First-principles data

Q: What does HSE06-D3(BJ) on r²SCAN+rVV10 geometries give for an antiparallel bilayer of MgCl2 on ZrS2 in AbC AcB stacking (sites lettered from the bottom, anions in capitals, strained to a common lattice) (remark: not checked against measurements)?
A: The electrostatic potential offset between vacuum plateaus (top minus bottom) is 54.8 mV.

Task: estimate the HSE06 + one-dimensional multiphonon theory result for Hf on Y's site in cubic Y2O3 [Ia-3] (on the Y site with 6 O neighbours at a mean 2.28 Å, net spin 0 μB at charge +1 and 1 μB at charge 0, in a metastable form at charge +1) (remark: from an extrapolated curve; such values missed their lab check badly, and real capture can be far faster).
Answer: electron trapping cross-section at room temperature, direct multiphonon mechanism, trap charge +1 before capture 1.5e-14 cm², electron trapping cross-section at 150 K, direct multiphonon mechanism, trap charge +1 before capture 4.3e-15 cm², electron trapping cross-section at 450 K, direct multiphonon mechanism, trap charge +1 before capture 2.7e-14 cm², C_n (300 K, direct multiphonon capture, defect charge q = +1 before capture) 2.4e-07 cm³/s and apparent activation energy for thermally activated electron capture, from σ_n(T) near 300 K, capture at charge +1 0.05 eV